According to rev-vdW-DF2, cyclo-C(CH2CH3)CH2CH2CH2CH2 adsorbed on the Al/Ni-terminated NiAl(110) surface (remark: this method missed its lab check) has an E_f (vs. CH4(g), H2(g)) of 5.27 eV.